Simulation summary

PBEsol ΔSCF on r2SCAN+rVV10 geometries gives a Ti atom (bonded to 4 Br, and to N of the surface) of intact adsorbed TiBr4 on clean TiN(100) surface (adsorption density 0.86 nm⁻²) (remark: its lab check passed, but had no case like this; its calibration, in a metal, may not carry over; less sure for a transition metal in a compound) a Ti 2p3/2 core-level binding energy (CLBE, Fermi-level reference, aligned to one measured peak) of 454.72 eV.

HSE06 ΔSCF on r2SCAN+rVV10 geometries gives a surface Ti atom (bonded to 5 O and H; 0.8 Å below the adsorbate-free surface's top heavy atom) beside intact adsorbed SiHMe3 on bare (101) surface of anatase TiO2 (adsorption density 0.86 nm⁻²) (remark: its lab check passed, but had no case like this; its calibration, in a metal, may not carry over; less sure for a transition metal in a compound) an E_B(Ti 2p3/2) (adsorbate-free surface E_vac = 0, calibrated to one experimental line) of 463.53 eV.